According to scalar-relativistic r²SCAN, the isolated neutral Cu–Hg diatomic system (different orbitals for different spins, lowest state found) has a net number of unpaired spins at a separation of 1.4 Å of 1, a net number of unpaired spins at a separation of 1.5 Å of 1, a net number of unpaired spins at a separation of 1.6 Å of 1, a net number of unpaired spins at a separation of 1.8 Å of 1, a net number of unpaired spins at a separation of 2 Å of 1 and a net number of unpaired spins at a separation of 2.2 Å of 1.

At the r2SCAN level, a Ga atom (bonded to 4 O; 2.61 Å from the defect) at an O vacancy (charge +2; the missing O was bonded to 1 In, 1 Ga and 1 Zn; nearest metals Ga at 2.0 Å, Zn at 2.1 Å, In at 2.3 Å, Ga at 2.6 Å and Ga at 3.3 Å) in InGaZnO4 in a low-density amorphous state at 5.53 g/cm³ (remark: not checked against measurements; a learned potential made the glass; includes a lasting rearrangement of the glass; without the cell's charged background, about 0.2 eV higher per unit of positive charge; with the core hole its sign may differ) shows an initial-state Ga 1s binding energy relative to the average for gallium in the defect-free film of 0.32 eV and a Ga 1s binding energy shift without final-state effects, relative to the same atom in the absence of the defect of -0.15 eV.

According to ωB97X-D3(BJ), the addition MoO2I2(g) + Si2H6(g) → Mo(SiH3O)2I2(g) has a reaction entropy change ΔS at 298 K and a pressure of 1 bar of -140.1 J/(mol K) and a zero-point energy correction to the reaction enthalpy of 9.6 kJ mol⁻¹.

At the r²SCAN with spin–orbit coupling + Boltzmann transport with a constant relaxation time level, LuNiBC in P4/nmm (relaxed using the r2SCAN functional) (remark: the same calculation in r2SCAN missed its lab check on Hall coefficients for a constant mean free path; a component's sign depends on the scattering that is assumed) shows an ordinary RH at 295 K (H ∥ a, low-field limit, negative if electron-like) of -6.78 ×10⁻¹⁰ m³/C, an ordinary weak-field Hall coefficient at 295 K with the field along the c axis (negative for electron-like carriers) of -0.957 ×10⁻¹⁰ m³/C and an orientation-averaged normal Hall coefficient at 295 K (low field, negative for n-type conduction) of -4.84 ×10⁻¹⁰ m³/C.

According to HSE06 on r²SCAN geometries, an O atom (bonded to 4 In; 3.82 Å from the defect) at an O vacancy holding one H (charge +1; as H on metal; the missing O was bonded to 3 In; nearest metals In at 1.9 Å, In at 2.2 Å, In at 2.8 Å, In at 3.3 Å and In at 3.6 Å) in a-InGaZnO (In:Ga:Zn = 10:1:1) (remark: such values missed their lab check; a learned potential made the glass) has a C_Q(¹⁷O) of 5.10 MHz.

According to scalar-relativistic Hartree-Fock, the isolated neutral Rh–Hf diatomic system (zero of energy at infinitely separated atoms, lowest electronic state obtained) (remark: not checked against measurements) has an interaction energy ΔE_int at 0.8 Å of 624.2 eV, an interaction energy ΔE_int at 0.9 Å of 366.2 eV and an interaction energy ΔE_int at 1 Å of 218.3 eV.

At the B3LYP-D4/C-PCM with no outer waters level, aqueous [FeF4(H2O)2]⁻ (octahedral, sextet) shows an O–H bond length for the most positively charged H of 0.971 Å, a zero-point energy correction of 144.5 kJ mol⁻¹ and a coordination number of iron of 6.

At the r2SCAN level, Mg-doped wurtzite ZnO with Mg on 33.3% of cation sites ((0001) film, εxx = εyy = +1%, single SQS cell (Zn32Mg16O48)) (remark: not checked against measurements) shows an a-axis length of 3.279 Å and a lattice constant c of 5.115 Å.

At the PBE0-D3(BJ)//ωB97X-D3(BJ) level, the gas-phase dissociative electron attachment e⁻ + Ta(NtBu)H3 → TaH3 + NtBu⁻ (remark: not checked against measurements) shows a thermodynamic threshold (T = 0 K) of 6.27 eV.

At the rev-vdW-DF2 level, monolayer ZrS2 on a polar monolayer of α-In2Se3-type Ga2Se3 (1×1 on 1×1 cells, the polar layer strained to fit, the polar layer's dipole away from ZrS2, which lies on its sixfold side) (remark: not checked against measurements) shows an energy of the valence band top measured from the vacuum level above of -5.892 eV and a CBM vs. vacuum (top surface) of -5.527 eV.

At the HSE06//r²SCAN+rVV10 level, the reaction OH(surface) + HCl(g) → Cl(surface) + H2O(g) on α-quartz SiO2(0001) with 9.7 geminal silanols per nm², after replacing 9.7 OH per nm² by Cl (1.44 nm² cell) (remark: not checked against measurements; a rebuilt layer, which a real surface needn't reach) shows an integral reaction energy at this coverage, averaged from zero coverage of 0.57 eV and a mean reaction energy between 6.3 nm⁻² and this coverage of 0.74 eV.

At the HSE06 (partly with r²SCAN force constants) + T-matrix and Boltzmann transport level, substitutional antimony on the aluminum site (SbAl) in α-alumina (q = +2, defect density 1×10²⁰ cm⁻³, RTA at 300 K, without phonon-carrier scattering) (remark: the same calculation in r2SCAN missed its lab check on dopants that give free carriers; the defect's scattering is probably a little low) shows a frequency below which phonons carry 50% of the heat of 3.9 THz and a mean free path below which phonons carry 50% of the heat of 44 nm.